DFT results

## low quartz (silica), V$_{\mathrm{O}}$-Sn$_{\mathrm{Si}}$, most stable geometry for each charge state
hybrid DFT (HSE06) results
remark: not checked against measurements
relaxation volume in charge state 0: 3.1 Å³
slope of the defect formation energy versus biaxial strain in the (001) plane (tensile positive) for charge state 0: -7 meV/%
strain derivative of the defect formation energy for uniaxial stress along [100] (tensile strain positive), charge state 0, minimum over defect orientations: -16 meV/%
highest slope of formation energy vs. tensile strain among defect orientations, uniaxial stress along [100], charge 0: 3 meV/%

## antiferrodistortive strontium titanate, Mn$_{\mathrm{Ti}}$ center, charge 0, spin 3/2, about C1 symmetry, nucleus: O with 1 Ti at 1.92 Å, 1 Mn at 1.95 Å and 2 Sr at 2.66 to 2.69 Å, 1.95 Å from the atom with the most spin
hybrid DFT (HSE06) results
remark: some of the distortion may be the host's own; its structure isn't quite that of the measured centre
PAW-sphere p spin population of the atom: -0.005 electrons

## HfO$_2$ (hafnium oxide) [Pca2$_1$, #29], Mg$_{\mathrm{Hf}}$-F$_{\mathrm{O}}$, most stable geometry for each charge state
DD-r2SCAN results
remark: not checked against measurements
ΔV$_{rel}$ (q = -3, E$_F$ = E$_V$): 6.6 Å³
relaxation volume in charge state -3 with the Fermi level at the conduction band minimum: 1.1 Å³
strain derivative of the defect formation energy, dE_f/dε, for biaxial tension in the (001) plane, q = -3, E$_F$ at the VBM: -1 meV/%
strain derivative of the defect formation energy under uniaxial tension along [100], charge state -3, Fermi level at the VBM: 46 meV/%

## LaF$_3$(0001) facet, ligand transfer F* + AlCl(CH3)2 → Cl* + AlF(CH3)2, which hands Cl to a top La atom (originally bonded to 9 F; already with 1 Cl in place of as many F), 1.33 nm^2 surface supercell
RPBE//r2SCAN+rVV10 results
remark: not checked against measurements
ΔE of the deepest bound state found vs. the separated reactants: -0.86 eV

## a-InGaZnO$_4$ terminated by OH at an areal density of 6.9 nm⁻², band of the Al-Cl stretch of Cl bonded to Al (one mode per cell) at the reacting site after the step O-AlCl2* + H2O → O-AlCl(OH)* + HCl (earlier: AlCl3 monomer binds at O-H and loses Cl as HCl), supercell cross-section 1.2 nm²
rev-vdW-DF2 results
remark: such values missed their lab check in r2SCAN+rVV10; one small patch, and a learned potential made the glass; the product may have lower forms
band position (harmonic approximation): 513 cm-1

## amorphous gallium zinc oxide with an atomic Ga:Zn ratio of 1:1, Ga atom (with a share of the trapped electrons; neighbours O at 1.87, 1.91 and 1.93 Å; nearest metal Ga at 2.49 Å; 2.54 Å from the defect) at interstitial H (charge -1; as a hydroxyl; nearest metals Ga at 2.5 Å, Zn at 2.6 Å, Zn at 2.8 Å, Zn at 2.8 Å and Ga at 3.1 Å)
DFT (r2SCAN) results
remark: such values missed their lab check; a learned potential made the glass; metals trap two of the electrons; includes a lasting rearrangement of the glass
NQCC C_Q for Ga-71: -19.2 MHz
quadrupole asymmetry parameter η: 0.61

## OH/H-terminated Si(100)-(2×1) (one of each per dimer, all OH on the same side of the dimer row), band of the Si-O stretch of OH bonded to Si (2 modes per cell) at the reacting site before the step O-H* + MoO2Cl2 → O-MoO2Cl* + HCl, supercell cross-section 1.2 nm²
r2SCAN+rVV10 results
remark: not checked against measurements
infrared intensity per cell for polarization perpendicular to the surface: 130 km/mol

## amorphous ZrSiO4, reaction Si-O + NH3 → Si-NH2 + H-O of one molecule with one Si-O bond, at one 1.68 Å bond picked as typical, with the attacked Si bonded to 4 O, and the leaving O to 2 Si and 1 Zr at angles of 87° and 123° to the bond
PBE0-D3(BJ) on r2SCAN+rVV10 geometries results
remark: barely checked against measurements; a learned potential made the glass; other bonds change too; probably about 0.2 eV too low, to judge by coupled cluster on molecules; the search is unsure in glasses with a metal; the highest of 3 saddles; includes the molecule's move from another atom, where it may react more easily; a higher saddle may lie on the way
activation barrier ΔE‡ referenced to the molecule's most stable precursor state at the bond: 2.53 eV